Calculations on a metal with a share of the trapped electrons at an O vacancy (charge 0) in a-InGaZnO<sub>4</sub> (cooling rate 270 K/ps) with r2SCAN ΔSCF (remark: not checked against measurements; a learned potential made the glass; some sites aren't minima in HSE06; some sites include a lasting rearrangement of the glass) yield an In 3d binding energy minus its mean value in the defect-free film (averaged over 28 In sites) of -0.22 eV, a lowest In 3d binding energy shift among 28 In sites with respect to the In average in the defect-free film of -0.76 eV, an In 3d binding energy minus its mean over In atoms in the defect-free film, highest of 28 sites where the atom in question is In of 0.35 eV, a 1σ spread of the In 3d core-level binding-energy shift over 28 sites where that atom is In of 0.26 eV, an In 3d XPS binding-energy shift from the element's average in the defect-free film (mean over the 5 sites 3-fold coordinated by O) of -0.07 eV and an In 3d XPS binding-energy shift from the element's average in the defect-free film (mean over the 16 sites 4-fold coordinated by O) of -0.29 eV.
Calculations on an O atom (bonded to 1 In, 2 Ga and 1 Zn; 3.52 Å from the defect) at interstitial H (charge +1; as a hydroxyl; nearest metals Ga at 2.4 Å, Zn at 2.6 Å, In at 2.7 Å, Ga at 2.8 Å and In at 2.9 Å) in amorphous phase of In-Ga-Zn-O with 2:2:1 cation stoichiometry with LAK on r2SCAN geometries (remark: such values missed their lab check; a learned potential made the glass) yield an electric quadrupole coupling constant C_Q of the O-17 nucleus of -2.36 MHz.
Calculations on gaseous Co(acnac)3 (acnac: 4-methylamino-3-penten-2-onato) with ωB97M-V//PBE0-D3(BJ) yield a multiplicity of the most stable spin state of 1.
Calculations on an In atom (bonded to 3 Cl, and to 3 Ru of the surface) of intact adsorbed InCl3 on Ru(0001), with a quarter layer of O in hcp hollows (2×2) (coverage 0.99 per nm²) with r2SCAN ΔSCF on r2SCAN+rVV10 geometries (remark: not checked against measurements; partly dissociated, with a bond stretched by over 18%; at best metastable, as a reacted form is lower) yield a XPS chemical shift of In 3d5/2 vs. In bonded to 3 Cl in InCl<sub>3</sub>(g) (adsorbate-free surface work function added) of -3.85 eV, an initial-state In 3d5/2 CLS vs In bonded to 3 Cl in InCl<sub>3</sub>(g), after adding Φ of the adsorbate-free surface of -0.85 eV and an In 3d5/2 binding-energy shift due to final-state effects, relative to indium bonded to 3 chlorine atoms in gaseous InCl<sub>3</sub>, after adding the work function of the surface without adsorbates of -3.00 eV.
Calculations on Al-site Ni at the coincidence interface of NiAl(110) on O-terminated α-quartz SiO<sub>2</sub>(0001) (one antisite atom per 1.74 nm², matched at 15:8 surface cells, rotated by 30°, SiO2 strained by 2.9% and 0.8%) with RPBE (remark: the same calculation in r2SCAN missed its lab check; an idealized interface, with no sites tried inside the SiO2; the partner has distorted; the conductor would break within itself first; the fracture surfaces are metastable; the bare oxygen-rich face may have a lower form) yield a Rice–Wang change in the work of separation per antisite atom on the NiAl fracture surface (negative if embrittling) of -0.41 eV.
With r2SCAN on r2SCAN+rVV10 geometries, we obtain for a Ru atom (bonded to 7 C) of intact adsorbed tricarbonyl(2,3-dimethylbutadiene)ruthenium on Mo(110)-(2×1)-O (θ = 1/2, 3-fold hollow sites) (coverage 0.89 per nm²) (remark: at best metastable, as a reacted form is lower) a ground-state QTAIM charge of Ru of 0.70 e, a QTAIM charge of Ru in the presence of the core hole, including the hole's charge of 0.32 e and an adsorbate Bader electron gain in the core-hole state (overstates charge transfer) of 0.94.
With rev-vdW-DF2, we obtain for CH<sub>2</sub>CHC/Rh(211) (remark: this method missed its lab check) a ΔE<sub>f</sub> [CH<sub>4</sub>(g)/H<sub>2</sub>(g) reference] of 2.10 eV.
Calculations on the third transition state in the aqueous oxidation of the Ge-Si bond of Ge(SiH3)(OH)2-SiH3 (a cluster model of SiGe) by H2O2 (2 further explicit waters, etchant at 1 mol/L, multistep oxidation; at this point: Ge-O forms, Ge-Si breaks, O-O breaks and 3 H transfers) with ωB97M-V/SMD//B3LYP-D4 yield a Ge-Si Wiberg bond order (bond to the leaving group) of 0.37, an IAO atomic charge at the Ge centre of 0.63 e, an IAO charge q(Si) of the leaving atom of 0.84 e and a Wiberg bond index (WBI) for the incipient Ge–O bond of 0.18.